{"formula": "Cs2Sr2AsBi", "sg": "P4mm", "case": "Ge substituting for Bi, 1 in 4", "xc": "r2SCAN meta-GGA", "unit-cell parameter a [Å]": 5.588, "lattice parameter c [Å]": 8.705, "avg. dopant–NN distance (5 neighbors) [Å]": 3.317, "atomic volume change ΔΩ/Ω_0 [%]": -1.386}
{"formula": "TiCo6Si5", "sg": "P2/m", "xc": "DFT (PBEsol)", "unit-cell parameter a [Å]": 5.372, "length of lattice vector b [Å]": 2.700, "lattice parameter c [Å]": 9.293}
{"formula": "rhombohedral Mg4 Pt3", "sg": "R-3m", "xc": "r2SCAN meta-GGA", "unit-cell parameter a [Å]": 4.451, "lattice parameter c [Å]": 21.28, "theoretical density [g/cm³]": 9.311, "average nearest-neighbor distance ⟨d_NN⟩ [Å]": 2.670, "minimum distance between any two atoms [Å]": 2.655}
{"formula": "tetragonal Al8 Ru1", "sg": "I4/mmm", "xc": "r2SCAN meta-GGA", "unit-cell parameter a [Å]": 8.373, "lattice parameter c [Å]": 3.906, "theoretical density [g/cm³]": 3.844, "average nearest-neighbor distance ⟨d_NN⟩ [Å]": 2.696, "minimum distance between any two atoms [Å]": 2.670}
{"formula": "tetragonal Co4 Fe1 Mn3", "sg": "P4/mmm", "xc": "r2SCAN meta-GGA", "unit-cell parameter a [Å]": 2.841, "lattice parameter c [Å]": 11.38}
{"formula": "Pd3Ni3GeSi5", "sg": "P4mm", "xc": "r2SCAN meta-GGA", "unit-cell parameter a [Å]": 3.274, "lattice parameter c [Å]": 14.64}
{"formula": "tetragonal Ag2 B1 In1 Se4", "sg": "I-4", "case": "Se-site Bi (Bi_{Se}), 1 of 16 replaced", "xc": "r2SCAN meta-GGA", "unit-cell parameter a [Å]": 5.949, "lattice parameter c [Å]": 10.81, "⟨d_NN⟩ at the dopant site [Å]": 2.373, "atomic volume change ΔΩ/Ω_0 [%]": 1.783}
{"formula": "monoclinic ordered Mg0.375Cd0.625Te", "sg": "Pm", "xc": "r2SCAN meta-GGA", "unit-cell parameter a [Å]": 7.992, "length of lattice vector b [Å]": 4.617, "lattice parameter c [Å]": 15.28}